Calculated properties

the reaction MoO(Cp)* → Mo(Cp)* + O* on Mo(111) | r2SCAN+rVV10//rev-vdW-DF2 (remark: the same calculation in rev-vdW-DF2 missed its lab check) | intrinsic activation energy of the surface step, from the adsorbed reactant: 0.69 eV
gas-phase protolysis Pt(CH3)2(cod) + CH3OH → Pt(CH3O)(CH3)(cod) + CH4, cod: 1,5-cyclooctadiene | PW6B95-D3(BJ)//ωB97X-D3(BJ) (remark: the same calculation in ωB97M-V missed its lab check on transition metals' reaction enthalpies) | enthalpy of reaction at 298 K: -33.1 kJ mol⁻¹
single W adatom on a free-standing pristine 1H-MoSe2 monolayer, at the saddle point for penetration through the sheet | r2SCAN+rVV10 (remark: the top is a crossing of two electronic states) | sheet deformation energy: 0.78 eV
zinc blende Ge0.5Si0.5, W_Ge | r2SCAN with HSE06 band edges (remark: spin-orbit coupling matters here, and is left out; less sure for a partly filled d or f shell) | trap level E_t − E_v (-/0): 0.78 eV | trap depth E_c − E_t (-/0): 0.31 eV
amorphous 1:1:4 indium-gallium-zinc oxide, Ga atom (bonded to 4 O at 1.83 to 1.87 Å), defect-free, melt-quenched sample 3 | HSE06 on r2SCAN geometries (remark: such values missed their lab check; a learned potential made the glass) | gallium-71 quadrupolar coupling C_Q: -9.4 MHz
D022 Al3Ta in I4/mmm, D022 structure | r2SCAN + SOC + Boltzmann transport (remark: the same calculation in r2SCAN missed its lab check) | electron mean free path λ along a at 295 K, from the ρλ product and the phonon-limited resistivity: 27.4 nm | EMFP at 295 K, ∥ c (ρλ product / phonon-limited resistivity): 16.7 nm | current-weighted electron MFP along a at 295 K: 38.3 nm | current-weighted electron mean free path along the c axis at 295 K: 24.6 nm
α-quartz silicon(IV) oxide in P3221, trigonal, C_Si-Ga_Si pair, charge 0, spin 1/2, about C1 symmetry, nucleus: Si with 4 O at 1.61 to 1.62 Å, 3.52 Å from the atom with the most spin | DD-PBE0 on HSE06 geometries (remark: the isotropic part lacks core polarization) | isotropic part of the ²⁹Si hyperfine tensor: 1.53 MHz | anisotropic ²⁹Si hyperfine constant b (A∥ = a + 2b): -0.40 MHz
reaction Ta((CH3)3CN)(N(CH3)2)2(NH2)* → Ta((CH3)3CN)(N(CH3)2)2(NH)* + H* on N-terminated ε-TaN(10-11) | optB88-vdW//rev-vdW-DF2 (remark: the same calculation in rev-vdW-DF2 missed its lab check) | intrinsic activation energy of the surface step, from the adsorbed reactant: 0.80 eV
gas-phase dissociative ionization e⁻ + InBr3(OMe2) → InBr2(OMe2) + Br⁺ + 2 e⁻ | PBE0-D3(BJ)//ωB97X-D3(BJ) (remark: not checked against measurements) | thermochemical threshold at 0 K: 15.12 eV
homogeneous gas reaction SiH2I2 + Cl → SiHI2 + HCl (abstraction by Cl) | ωB97X-D3(BJ) | Si–H interatomic distance for the bond that reacts in the first reactant: 1.48 Å | Mayer bond order of the first reactant's reacting silicon–hydrogen bond: 0.94 | Hirshfeld charge of Si in the first reactant: 0.24 e
amorphous In-Ga-Zn oxide (In:Ga:Zn = 2:1:1), Zn atom (neighbours O at 1.96, 1.97, 2.00 and 2.04 Å; nearest metal Zn at 2.71 Å; 4.6 Å from the defect) at an O vacancy (charge +1; the missing O was bonded to 2 In and 1 Ga; nearest metals In at 1.9 Å, Ga at 2.2 Å, In at 2.2 Å, Zn at 3.8 Å and In at 3.9 Å) | DFT (r2SCAN) (remark: not checked against measurements; a learned potential made the glass; the isotropic part lacks core polarization; this form is never the stable one in HSE06) | A_iso(⁶⁷Zn): 5.2 MHz | principal value of A(⁶⁷Zn) with the smallest magnitude: 4.5 MHz | principal ⁶⁷Zn HFCC (middle in magnitude): 4.8 MHz | largest-magnitude principal component of the zinc-67 hyperfine interaction: 6.2 MHz
hydroxylated monoclinic ZrO2(-111) facet bearing 4.5 bridging OH groups per square nanometer, butanal adsorbed, 1.33 nm² supercell, gas pressure 10 Pa | transition-state theory on optB88-vdW//r2SCAN+rVV10 (remark: not checked against measurements; includes a rearrangement of the surface) | log10(θ) at adsorption-desorption equilibrium for the intact molecule, 250 °C, reactions ignored: -2.9
SiO2 (amorphous, Si:OH = 6:1, model formula Si36O75H6), reaction Si-OH + H2 → Si-H + H2O of one molecule with one Si-OH bond, attack at Si in 4-fold O coordination, leaving O attached to 1 H and 1 Si with a bond angle of 118°, at one 1.62 Å bond selected for a low-energy TS | PBE0-D3(BJ) on r2SCAN+rVV10 geometries (remark: the glass is a bond-switching model) | calculated E_g(Γ) before the molecule arrives: 8.32 eV | calculated E_g (supercell, Γ, pre-reaction complex): 8.26 eV | calculated HOMO–LUMO gap of the transition-state cell at Γ: 7.00 eV | calculated supercell band gap at Γ in the product state: 8.40 eV
bare Cu(111), bis(ethylcyclopentadienyl)ruthenium adsorbed on a full inhibitor layer of butanethiol (bound by BuSH → C4H9S* + ½ H2; 6.1 per nm²), 1.48 nm² cell | transition-state theory on optB88-vdW//r2SCAN+rVV10 (remark: not checked against measurements; with estimated vibrations) | log10(k_des/s⁻¹) for molecular desorption at 150 °C: 11.8
amorphous In-Ga-Zn oxide (In:Ga:Zn = 3:1:1), O atom (neighbours In at 2.05 Å (which has 5 O), In at 2.25 Å (5 O), In at 2.27 Å (5 O), In at 2.32 Å (6 O)), defect-free, quenched sample 1, 1 eV broadening, energy scale calibrated to ZnO's measured peak | LAK with a full core hole on r2SCAN geometries (remark: such values missed their lab check; a learned potential made the glass) | O K-edge absorption onset at a cross section of 0.25 Mb: 531.48 eV | spectral centroid E_c of the oxygen K-edge absorption in the range 528 to 548 eV: 538.15 eV | energy position of peak 1 of 3 in the O K-edge X-ray absorption near-edge structure: 533.2 eV | energy of the 2nd of 3 peaks in the O K-edge XANES: 537.9 eV | E_peak (O K-edge absorption, peak 3 of 3): 546.0 eV
dissociative electron attachment to gas-phase Fe(OH) giving Fe⁻ + OH | PBE0-D3(BJ)//ωB97X-D3(BJ) (remark: not checked against measurements; a ground state's spin is unsure) | thermochemical threshold at 0 K: 3.27 eV
amorphous In-Ga-Zn oxide (In:Ga:Zn = 2:1:2), Zn atom (bonded to 4 O at 1.94 to 2.08 Å) (the higher in coupling of 2 such), defect-free, quenched sample 1 | LAK on r2SCAN geometries (remark: such values missed their lab check; a learned potential made the glass) | ⁶⁷Zn C_Q: 28.9 MHz
alpha-gallium sesquioxide, Au_Ga | hybrid DFT (HSE06) (remark: spin-orbit coupling matters here, and is left out; less sure for a partly filled d or f shell; the host's gap may be too narrow) | trap level E_t − E_v (2-/-): 3.52 eV | trap depth E_c − E_t (2-/-): 1.11 eV
interstitial H in a stack of monoclinic ZrO2(010) between TiN(001) electrodes with 5.5 more O per nm², 10.9 Å from the electrode's outer plane at interface 1, in the monoclinic ZrO2, 9.2×10¹³ per cm² | LAK (remark: one site in one model; only one void was searched; not checked against measurements) | defect formation energy at the electrode Fermi level, referenced to H2 molecules: 0.97 eV
tetragonal ordered Ge0.25Si0.75 in P-4m2, tetragonal, Ir_Si, ordered alloy, host site 1c (4 × Si, ⟨d⟩ = 2.36 Å), μ_i = μ_i(pure element) | r2SCAN with HSE06 band edges (remark: not checked against measurements) | defect formation energy at mid-gap: 0.31 eV | most stable charge state with the Fermi level at midgap: 1 e
a-Si3N4 with 4.3 NH2/nm² and 4.3 NH/nm², O atom (in CO; bonded to C) of reacted CO (inserted into a surface Si-N bond), coverage = 0.86/nm2 | r2SCAN ΔSCF on r2SCAN+rVV10 geometries (remark: its lab check passed, but had no case like this; one small patch, and a learned potential made the glass; the surface is metastable, as it has a lower form; other products may be lower) | O 1s core ionization energy (relative to the vacuum level of the surface with no adsorbate, calibrated using one experimental peak): 534.82 eV
slab model of the orthorhombic Pca21 HfO2 (101) surface (free-standing, 8 cation layers), c-axis polarization, 36 Å² cell, 3 H2O added to each surface, 1 H⁺ relocated from the positively poled to the negatively poled surface | PBEsol on r2SCAN+rVV10 geometries (remark: not checked against measurements) | γ_surf (mean of both faces, relative to the crystal and free H2O at 0 K): -0.19 J/m² | E − E_ref (ref.: bulk monoclinic P21/c with isolated H2O at 0 K): 5.5 meV per cation | bulk energy difference ΔE, parent phase minus monoclinic (P21/c) phase: 60.0 meV per cation | total adsorption energy E_ads of H2O per cell, referenced to the clean film (negative = exothermic): -9.822 eV
bare Ru(0001), C atom (in C5O5W; bonded to O and W, and to 3 Ru of the surface) of reacted W(CO)6 (split into C5O5W (on Ru) and CO (on Ru)), coverage 0.99 per nm² | RPBE ΔSCF on r2SCAN+rVV10 geometries (remark: its lab check passed, but had no case like this; other products may be lower) | E_B(C 1s) (E_F = 0, calibrated to one experimental line): 285.05 eV
the aqueous cleavage of the Si-O bond of SiH2(OSiH3)-OSiH3 (a cluster model of hydrogen silsesquioxane) by H3PO4, 3 further explicit waters, etchant at 1 mol/L, associative path | ωB97M-V/SMD//B3LYP-D4 (remark: this method missed its lab check) | gas-phase electronic energy component of the Gibbs free energy of activation at 25 °C: 24.3 kJ mol⁻¹ | continuum solvation component of the Gibbs free energy barrier at 25 °C: -23.7 kJ mol⁻¹ | ΔZPE term of the free-energy barrier ΔG‡ at 25 °C: 5.5 kJ mol⁻¹ | thermal enthalpy contribution to the Gibbs free energy of activation at 25 °C: -4.8 kJ mol⁻¹ | entropic barrier −TΔS‡ at 25 °C: 67.8 kJ mol⁻¹